| Compound | System | Functional | Shortest Sb-Sb distance in the cluster [angstrom] | Distance to the nearest surface S atom [angstrom] | Cluster charge by Bader (QTAIM) partitioning [e] | net spin magnetization of the cluster by Hirshfeld partitioning [μ_B] | Cluster–support adhesion energy, E_adh (gas-phase cluster fixed in the adsorbed geometry as reference, positive for binding) [eV] |
|---|---|---|---|---|---|---|---|
| supported Sb_5 cluster on 1L SnS2 (1T polytype) | most favorable lying-down configuration | r2SCAN+rVV10 | 2.67 | 3.56 | 0.25 | 0.9 | 0.81 |